First-principles data

compound; case; functional; remark; result
antipolar orthorhombic Pbca Hf0.5Zr0.5O2 with cation fractions of 3.12% zinc and 3.12% tungsten; unstressed, disorder represented by a single Hf15Zr15ZnWO64 quasirandom cell; PBEsol; not checked against measurements; computed band gap (counting any defect levels) 2.4 eV
AbA BcB-stacked Janus bilayer WSSe (Se-W-S/S-W-Se); under -4% biaxial strain, stacking listed bottom to top, anions in uppercase; rev-vdW-DF2 with spin-orbit coupling; not checked against measurements; computed band gap 1.1 eV
C-doped CaTiO3 perovskite (1 C replacing Ti per 8 f.u.); unstressed P1 phase; HSE06 on r2SCAN+rVV10 geometries; not checked against measurements; computed band gap 4.2 eV
8-formula-unit perovskite SrZrO3 cell containing 1 N and 1 F in place of O atoms; lowest-energy config. found, stress σ = 0, s.g. P1; LDA; not checked against measurements; computed band gap 3.2 eV
Mg-doped polar orthorhombic Hf0.75Zr0.25O2 (Pca2₁) with Mg on 6.25% of cation sites and charge-compensating vacancies on 3.12% of O sites; zero stress, single Hf23Zr7Mg2O62 SQS, lowest-energy unconstrained switching path found, 32 f.u. reversed; HSE06 on r2SCAN+rVV10 geometries; -; computed band gap (at the transition state) 5.8 eV
antipolar Pbca phase of ZrO2 with Sc substituted on 12.5% of the cation sites and 3.12% of the O sites vacant for charge compensation; lattice-matched to the polar phase's (001) plane under -2% biaxial strain, own minimum-energy orientation, cation disorder from a single Zr28Sc4O62 SQS; r²SCAN; not checked against measurements; computed band gap (counting any defect levels) 4.2 eV
rutile TiO2 supercell (16 formula units) with 1 Be and 1 W substituting for Ti atoms; lowest-energy config. found, stress σ = 0, s.g. P1; DD-PBE0 on r2SCAN+rVV10 geometries; "not checked against measurements; the rutile cell is partly reconstructed; the rutile cell can't hold a distortion that may lower it"; computed band gap 3.3 eV
Hf0.5Zr0.5O2 in space group Pca2₁ (No. 29); ε = +1% (biaxial), (101) film, Hf16Zr16O64 SQS supercell, uniform P reversal, spacer and polar layers trading places; HSE06 on r2SCAN+rVV10 geometries; another path to the same state is lower; computed band gap (at the transition state) 6.2 eV
Ba/Ta co-substituted Pca2₁ HfO2 (Ba on 3.12% of cation sites, Ta on 6.25% of cation sites); unstressed, disorder represented by a single Hf29Ta2BaO64 quasirandom cell; HSE06 on r2SCAN+rVV10 geometries; not checked against measurements; computed band gap (counting any defect levels) 5.0 eV
polar o-phase ZrO2 (Pca21, No. 29) with anion-site fractions of 1.56% N and 1.56% F; Zr32O62NF cell at zero stress, coherent polarization reversal along the Pbcm pathway, O ions moving across the cation planes; HSE06 on r2SCAN+rVV10 geometries; -; computed band gap (at the transition state) 5.1 eV
AgSbP2Se6 monolayer isostructural with monolayer CuInP2S6; downward-pointing dipole, relaxed from a polar starting structure; HSE06 on r2SCAN+rVV10 geometries; "not checked against measurements; it has no polar well"; computed band gap 2.1 eV
antipolar orthorhombic (Pbca) HfO2 with Ce on 12.5% of the cation sites; clamped to the polar phase's (111) plane at +2% biaxial strain, in its own lowest orientation, one quasi-random Hf28Ce4O64 cell; r2SCAN+rVV10; not checked against measurements; computed band gap (counting any defect levels) 2.2 eV
Sr-doped polar orthorhombic ZrO2 (Pca2₁) with Sr on 6.25% of cation sites and charge-compensating vacancies on 3.12% of O sites; lattice-matched to the polar phase's (111) plane under -2% biaxial strain, own minimum-energy orientation, cation disorder from a single Zr30Sr2O62 SQS; HSE06 on r2SCAN+rVV10 geometries; not checked against measurements; computed band gap (counting any defect levels) 5.2 eV
SiGeSeTe monolayer of the SnS structure type whose top side carries Si and Se and whose bottom side carries Ge and Te; energy-minimized from a polar starting model; HSE06 on r2SCAN+rVV10 geometries; "not checked against measurements; another form is lower than the polar one"; computed band gap 1.3 eV
polar orthorhombic (Pca21) ZrO2; (101) film at +2% biaxial strain, uniform polarization reversal with oxygen crossing the cation planes, through Pbcm; HSE06 on r2SCAN+rVV10 geometries; -; computed band gap (at the transition state) 5.4 eV
wurtzite GaN co-doped with Zn (25% of cation sites) and Sn (25% of cation sites); zero stress, single Ga24Zn12Sn12N48 SQS, lowest-energy unconstrained switching path found, 48 f.u. reversed; HSE06 on r2SCAN+rVV10 geometries; -; computed band gap (at the transition state) 1.2 eV
pair of In2S3 monolayers isostructural with α-In2Se3 and stacked as AbBcA (lower, fourfold side down) and BaCcB (upper, fourfold side up); under +4% biaxial strain, stacking listed bottom to top, anions in uppercase; optB86b-vdW; not checked against measurements; computed band gap 0.5 eV
w-AlN with 12.5% of the cation sites occupied by Mg and 12.5% by Hf (dopants filling adjacent c-planes in sequence); stress: 0, cell: Al36Mg6Hf6N48, polarization switching: homogeneous, path: via layered hexagonal; HSE06 on r2SCAN+rVV10 geometries; -; computed band gap (at the transition state) 3.9 eV
antipolar orthorhombic Pbca Hf0.5Zr0.5O2 with cation fractions of 9.38% aluminum and 9.38% vanadium; unstressed, disorder represented by a single Hf13Zr13Al3V3O64 quasirandom cell; HSE06 on r2SCAN+rVV10 geometries; not checked against measurements; computed band gap (counting any defect levels) 3.2 eV
Ca/Ta co-substituted Pca2₁ Hf0.5Zr0.5O2 (Ca on 3.12% of cation sites, Ta on 6.25% of cation sites); unstressed, disorder represented by a single Zr15Hf14Ta2CaO64 quasirandom cell; HSE06; not checked against measurements; computed band gap (counting any defect levels) 5.3 eV
rocksalt CaO with 8 Ca replaced by Sr in a supercell of 16 formula units; P1, one SQS, σij = 0; r2SCAN+rVV10; not checked against measurements; computed band gap 3.9 eV
O-deficient orthorhombic Pca2_1 ZrO2 with uncompensated vacancies on 3.12% of the O sites; (001) orientation, -2% equibiaxial strain, Zr32O62 simulation cell, homogeneous switching through the tetragonal (T) phase; HSE06 on r2SCAN+rVV10 geometries; -; computed band gap (at the transition state) 2.0 eV
Be+Ge co-substituted GaN in the zinc blende structure (cation site fractions: Be 25%, Ge 25%); unstressed, disorder represented by a single Ga24Be12Ge12N48 quasirandom cell; HSE06 on r2SCAN+rVV10 geometries; this method missed its lab check; computed band gap (counting any defect levels) 3.4 eV
orthorhombic Pca21 HfO2 in which La takes 12.5% of the metal sites by filling one adjacent metal plane after another normal to the a axis and 3.12% of the O atoms are removed to balance the charge; Hf28La4O62 cell at zero stress, coherent polarization reversal along the Pbcm pathway, O ions moving across the cation planes; HSE06 on r2SCAN+rVV10 geometries; includes an atom's hop to another site; computed band gap (at the transition state) 4.9 eV
ZnS:Ca (8.33 cat%), layered hexagonal structure with the layers fixed flat; unstressed, disorder represented by a single Zn44Ca4S48 quasirandom cell; HSE06 on r2SCAN+rVV10 geometries; this method missed its lab check; computed band gap (counting any defect levels) 2.7 eV
t-phase HfO2 (space group P42/nmc) with 3.12 cation% Sc and 3.12 cation% V; unstressed, disorder represented by a single Hf30ScVO64 quasirandom cell; HSE06; "not checked against measurements; the tetragonal cell is distorted, and is tetragonal only on average"; computed band gap (counting any defect levels) 4.0 eV
La-doped polar orthorhombic HfO2 (Pca2₁) with La on 6.25% of cation sites and charge-compensating vacancies on 1.56% of O sites; (111) layer, 0% biaxial strain, one quasi-random Hf30La2O63 structure, lowest polarization-inversion path found with no constraint on the path, 32 formula units; HSE06 on r2SCAN+rVV10 geometries; the saddle is unconfirmed; computed band gap (at the transition state) 5.8 eV
antipolar orthorhombic Pbca ZrO2 with cation fractions of 6.25% lanthanum and 6.25% niobium; lattice-matched to the polar phase's (001) plane under 0% biaxial strain, own minimum-energy orientation, cation disorder from a single Zr28La2Nb2O64 SQS; HSE06 on r2SCAN+rVV10 geometries; not checked against measurements; computed band gap (counting any defect levels) 4.6 eV
P21/c monoclinic phase of Hf0.25Zr0.75O2 with Gd dopants at 12.5% of cation sites and charge-neutralizing O vacancies at 3.12% of sites; unstressed, disorder represented by a single Zr21Hf7Gd4O62 quasirandom cell; HSE06 on r2SCAN+rVV10 geometries; "not checked against measurements; 4f levels left out"; computed band gap (counting any defect levels) 5.2 eV
antipolar Pbca phase of ZrO2 with Ga substituted on 6.25% of the cation sites and 1.56% of the O sites vacant for charge compensation; lattice-matched to the polar phase's (001) plane under +3% biaxial strain, own minimum-energy orientation, cation disorder from a single Zr30Ga2O63 SQS; r²SCAN; not checked against measurements; computed band gap (counting any defect levels) 4.0 eV
Al0.75Sc0.25N:Zn,Hf (4.17 and 4.17 cat%, respectively), layered hexagonal structure with the layers fixed flat; unstressed, disorder represented by a single Al32Sc12Hf2Zn2N48 quasirandom cell; HSE06 on r2SCAN+rVV10 geometries; this method missed its lab check; computed band gap (counting any defect levels) 3.0 eV
polar orthorhombic (Pca21) Hf0.5Zr0.5O2 with Sr on 6.25% of the cation sites and compensating vacancies on 3.12% of the O sites; (001) film at +2% biaxial strain, one quasi-random Hf15Zr15Sr2O62 cell; r²SCAN; not checked against measurements; computed band gap (counting any defect levels) 4.0 eV